Simulation summary

Ca3ZnO4 in Pmn21, holes by HSE06 + SOC → S at carrier concentration 1e+18 cm⁻³ and T = 600 K 786 μV/K, S at carrier concentration 1e+19 cm⁻³ and T = 600 K 588 μV/K, S at carrier concentration 1e+20 cm⁻³ and T = 600 K 389 μV/K, S at carrier concentration 1e+21 cm⁻³ and T = 600 K 185 μV/K
calcium silver telluride CaAg2Te2 in P-3m1, electrons in the conduction band by HSE06 + SOC → S at carrier concentration 1e+18 cm⁻³ and T = 600 K -346 μV/K, S at carrier concentration 1e+19 cm⁻³ and T = 600 K -165 μV/K, S at carrier concentration 1e+20 cm⁻³ and T = 600 K -54 μV/K
Ag2HgGeTeS3 in Cm, p-type carriers by HSE06 + SOC → S at carrier concentration 1e+18 cm⁻³ and T = 600 K 665 μV/K, S at carrier concentration 1e+19 cm⁻³ and T = 600 K 468 μV/K, S at carrier concentration 1e+20 cm⁻³ and T = 600 K 273 μV/K, S at carrier concentration 1e+21 cm⁻³ and T = 600 K 94 μV/K
PbTiO4 in I41md, electrons by r2SCAN + SOC → S at carrier concentration 1e+18 cm⁻³ and T = 600 K -576 μV/K, S at carrier concentration 1e+19 cm⁻³ and T = 600 K -380 μV/K, S at carrier concentration 1e+20 cm⁻³ and T = 600 K -195 μV/K, S at carrier concentration 1e+21 cm⁻³ and T = 600 K -72 μV/K
Li4P4O8N4H4·4H2O in P-1, p-type carriers by r2SCAN + SOC (remark: The holes are so heavy that they may hop rather than move in bands, which the calculation assumes) → S at carrier concentration 1e+18 cm⁻³ and T = 600 K 750 μV/K, S at carrier concentration 1e+19 cm⁻³ and T = 600 K 552 μV/K, S at carrier concentration 1e+20 cm⁻³ and T = 600 K 352 μV/K, S at carrier concentration 1e+21 cm⁻³ and T = 600 K 139 μV/K
LaP3O9 in C2221, p-type carriers by HSE06 + SOC → S at carrier concentration 1e+18 cm⁻³ and T = 600 K 771 μV/K, S at carrier concentration 1e+19 cm⁻³ and T = 600 K 573 μV/K, S at carrier concentration 1e+20 cm⁻³ and T = 600 K 374 μV/K, S at carrier concentration 1e+21 cm⁻³ and T = 600 K 172 μV/K
RbSc5Te8 in C2/m, electrons by r2SCAN + SOC (remark: The undoped crystal's own electrons and holes change the coefficient by 10 μV/K or more up to 10¹⁹ per cm³ at 600 K and up to 10²⁰ at 900 K, and the second set's often at heavier doping and lower temperature too. Those values, of which some even have their sign reversed, hang on the gap, and on giving electrons and holes the same relaxation time. r2SCAN usually makes a gap too narrow. HSE06 gives these bands a gap of 0.71 eV) → S at carrier concentration 1e+18 cm⁻³ and T = 600 K 31 μV/K, S at carrier concentration 1e+19 cm⁻³ and T = 600 K -378 μV/K, S at carrier concentration 1e+20 cm⁻³ and T = 600 K -262 μV/K, S at carrier concentration 1e+21 cm⁻³ and T = 600 K -88 μV/K
cubic CaTiO3 in Pm-3m, p-type carriers by r2SCAN + SOC → S at carrier concentration 1e+18 cm⁻³ and T = 600 K 798 μV/K, S at carrier concentration 1e+19 cm⁻³ and T = 600 K 600 μV/K, S at carrier concentration 1e+20 cm⁻³ and T = 600 K 402 μV/K, S at carrier concentration 1e+21 cm⁻³ and T = 600 K 210 μV/K
barium cadmium sulfide BaCdS2 in Pnma, electrons in the conduction band by HSE06 + SOC → S at carrier concentration 1e+18 cm⁻³ and T = 600 K -441 μV/K, S at carrier concentration 1e+19 cm⁻³ and T = 600 K -248 μV/K, S at carrier concentration 1e+20 cm⁻³ and T = 600 K -96 μV/K
silver magnesium tin telluride Ag2MgSnTe4 in I-42m, p-type carriers by HSE06 + SOC → S at carrier concentration 1e+18 cm⁻³ and T = 600 K 546 μV/K, S at carrier concentration 1e+19 cm⁻³ and T = 600 K 355 μV/K, S at carrier concentration 1e+20 cm⁻³ and T = 600 K 181 μV/K, S at carrier concentration 1e+21 cm⁻³ and T = 600 K 72 μV/K
AgIn3P2Te2 in P-4m2, holes by r2SCAN + SOC (remark: The undoped crystal's own electrons and holes change the coefficient by 10 μV/K or more up to 10¹⁹ per cm³ at 600 K and up to 10²⁰ at 900 K, and the second set's often at heavier doping and lower temperature too. Those values, of which some even have their sign reversed, hang on the gap, and on giving electrons and holes the same relaxation time. r2SCAN usually makes a gap too narrow. HSE06 gives these bands a gap of 0.60 eV) → S at carrier concentration 1e+18 cm⁻³ and T = 600 K -35 μV/K, S at carrier concentration 1e+19 cm⁻³ and T = 600 K 410 μV/K, S at carrier concentration 1e+20 cm⁻³ and T = 600 K 282 μV/K, S at carrier concentration 1e+21 cm⁻³ and T = 600 K 114 μV/K
AgCuS in Cmcm, electrons by HSE06 + SOC → S at carrier concentration 1e+18 cm⁻³ and T = 600 K -596 μV/K, S at carrier concentration 1e+19 cm⁻³ and T = 600 K -400 μV/K, S at carrier concentration 1e+20 cm⁻³ and T = 600 K -230 μV/K, S at carrier concentration 1e+21 cm⁻³ and T = 600 K -94 μV/K
CF-type CaAl2O4, electrons in the conduction band by HSE06 + SOC → S at carrier concentration 1e+18 cm⁻³ and T = 600 K -584 μV/K, S at carrier concentration 1e+19 cm⁻³ and T = 600 K -387 μV/K, S at carrier concentration 1e+20 cm⁻³ and T = 600 K -198 μV/K, S at carrier concentration 1e+21 cm⁻³ and T = 600 K -64 μV/K
Ba2InO3F in P4/nmm, p-type carriers by HSE06 + SOC → S at carrier concentration 1e+18 cm⁻³ and T = 600 K 610 μV/K, S at carrier concentration 1e+19 cm⁻³ and T = 600 K 411 μV/K, S at carrier concentration 1e+20 cm⁻³ and T = 600 K 213 μV/K, S at carrier concentration 1e+21 cm⁻³ and T = 600 K 49 μV/K
Bi2MoO6 in Pca21, holes by r2SCAN + SOC → S at carrier concentration 1e+18 cm⁻³ and T = 600 K 722 μV/K, S at carrier concentration 1e+19 cm⁻³ and T = 600 K 524 μV/K, S at carrier concentration 1e+20 cm⁻³ and T = 600 K 328 μV/K, S at carrier concentration 1e+21 cm⁻³ and T = 600 K 146 μV/K
C12H24CaCl2N6O7 in C2, p-type carriers by HSE06 + SOC → S at carrier concentration 1e+18 cm⁻³ and T = 600 K 751 μV/K, S at carrier concentration 1e+19 cm⁻³ and T = 600 K 552 μV/K, S at carrier concentration 1e+20 cm⁻³ and T = 600 K 353 μV/K, S at carrier concentration 1e+21 cm⁻³ and T = 600 K 144 μV/K
GaPO3S in P1, electrons in the conduction band by HSE06 + SOC → S at carrier concentration 1e+18 cm⁻³ and T = 600 K -493 μV/K, S at carrier concentration 1e+19 cm⁻³ and T = 600 K -297 μV/K, S at carrier concentration 1e+20 cm⁻³ and T = 600 K -124 μV/K
Te2SeO7 in Pmn21, electrons in the conduction band by r2SCAN + SOC → S at carrier concentration 1e+18 cm⁻³ and T = 600 K -740 μV/K, S at carrier concentration 1e+19 cm⁻³ and T = 600 K -542 μV/K, S at carrier concentration 1e+20 cm⁻³ and T = 600 K -345 μV/K, S at carrier concentration 1e+21 cm⁻³ and T = 600 K -155 μV/K
HfB2O5 in P21/c, electrons in the conduction band by r2SCAN + SOC → S at carrier concentration 1e+18 cm⁻³ and T = 600 K -728 μV/K, S at carrier concentration 1e+19 cm⁻³ and T = 600 K -530 μV/K, S at carrier concentration 1e+20 cm⁻³ and T = 600 K -334 μV/K, S at carrier concentration 1e+21 cm⁻³ and T = 600 K -155 μV/K
yttrium chromium nitride Y2CrN4 in P21/m, electrons in the conduction band by r2SCAN + SOC → S at carrier concentration 1e+18 cm⁻³ and T = 600 K -667 μV/K, S at carrier concentration 1e+19 cm⁻³ and T = 600 K -469 μV/K, S at carrier concentration 1e+20 cm⁻³ and T = 600 K -273 μV/K, S at carrier concentration 1e+21 cm⁻³ and T = 600 K -96 μV/K
BaSiN2 in Cmce, p-type carriers by r2SCAN + SOC → S at carrier concentration 1e+18 cm⁻³ and T = 600 K 679 μV/K, S at carrier concentration 1e+19 cm⁻³ and T = 600 K 482 μV/K, S at carrier concentration 1e+20 cm⁻³ and T = 600 K 293 μV/K, S at carrier concentration 1e+21 cm⁻³ and T = 600 K 138 μV/K
gold chloride AuCl in I41/amd, electrons in the conduction band by HSE06 + SOC → S at carrier concentration 1e+18 cm⁻³ and T = 600 K -362 μV/K, S at carrier concentration 1e+19 cm⁻³ and T = 600 K -179 μV/K, S at carrier concentration 1e+20 cm⁻³ and T = 600 K -52 μV/K
Sc(NH3)Br3 in P-1, p-type carriers by r2SCAN + SOC → S at carrier concentration 1e+18 cm⁻³ and T = 600 K 670 μV/K, S at carrier concentration 1e+19 cm⁻³ and T = 600 K 472 μV/K, S at carrier concentration 1e+20 cm⁻³ and T = 600 K 277 μV/K, S at carrier concentration 1e+21 cm⁻³ and T = 600 K 104 μV/K
calcium lanthanum silver selenide Ca2LaAgSe4 in P2/m, electrons in the conduction band by HSE06 + SOC → S at carrier concentration 1e+18 cm⁻³ and T = 600 K -565 μV/K, S at carrier concentration 1e+19 cm⁻³ and T = 600 K -368 μV/K, S at carrier concentration 1e+20 cm⁻³ and T = 600 K -178 μV/K, S at carrier concentration 1e+21 cm⁻³ and T = 600 K -34 μV/K